Computed values

Calculations on vanadium(II) chloride (C2/m) with rev-vdW-DF2 (remark: not checked against measurements; open d shells are described poorly without a U) yield a Δ_fH at T = 298 K, harmonic, referenced to V(s) + Cl₂(g) at p(Cl₂) = 1 bar of -1.323 eV per atom.
Calculations on an F atom (bonded to Si of the surface; one of 2 alike) of reacted SF6 (split into F4S (with no bond to the surface) and 2 × F (on Si)) on H–Si(100)(2×1) with one Si–H bond per dimer atom (θ = 0.85 nm⁻²) with r2SCAN ΔSCF on r2SCAN+rVV10 geometries (remark: its lab check passed, but had no case like this; other products may be lower) yield a binding energy E_b of the fluorine 1s level with respect to the vacuum level of the surface without adsorbates (calibrated to one measured line) of 690.76 eV.